HSE run on alpha-Al2O3 (R-3c), La on Al's site next to interstitial Cu, charge +3, spin 1, about C1 symmetry, nucleus: O with 1 Cu at 1.91 Å and 4 Al at 1.95 to 2.11 Å, 1.91 Å from the atom with the most spin finished: principal component of A(¹⁷O) with the smallest absolute value = -3.21 MHz, intermediate-magnitude principal value of the ¹⁷O hyperfine tensor = -3.31 MHz, largest-magnitude principal value of the ¹⁷O hyperfine tensor = -50.4 MHz, core-polarisation term of the isotropic ¹⁷O HFCC = 12.4 MHz
RPBE//rev-vdW-DF2 run on CH3OH on F-precovered Ru(0001) (11.8 F/nm²), 1.02 nm² cell (remark: the same calculation in rev-vdW-DF2 missed its lab check on clean surfaces) finished: surface binding energy of the adsorbate, Eb (negative if bound) = -0.54 eV, ΔE_ads relative to the clean surface (positive = weaker adsorption) = -0.42 eV
B3LYP-D4/C-PCM run on fifth transition state in the aqueous cleavage of the Ge-O bond of Ge(OH)3-OGe(OH)3 (a cluster model of GeO2) by oxalic acid, 3 further explicit waters, etchant at 1 mol/L, associative path; at this point: 2 H transfers finished: Ge-O bond distance (bond to the leaving group) = 2.092 Å, abs(ν_imag) = 485 1/cm
r²SCAN run on antimony tritelluride (Sb2Te3), Te primary knock-on atom (PKA), tetradymite structure, bonded to 6 Sb, 140-atom cell at 0 K, at r2SCAN+rVV10's lattice, kicked about 3° off [11-20], 45° from pointing at a bonded neighbour, on a line that passes 0.2 Å from the Te atom 4.3 Å ahead, one trajectory after a recoil of 22.6 eV (remark: not checked against measurements; may depend on the cell's size, as an interstitial ended nearer an image of its vacancy) finished: total formation energy of the relaxed residual defects = 3.93 eV